Simulation summary

r2SCAN+rVV10 predicts that the reaction C10H23OSi* + H2 → C10H24OSi + H* at a full inhibitor layer of (dimethylamino)dimethyl(octyl)silane (bound by SiMe2(nOct)(NMe2) + H* → SiC10H23* + C2H7N; 2.7 per nm²) on a-Al2O3 (7.2 OH/nm²) (1.11 nm² supercell) (remark: one patch of a glass that a learned potential made; the slab has a lower form) has a length of the new H-Al bond in the product of 1.64 Å.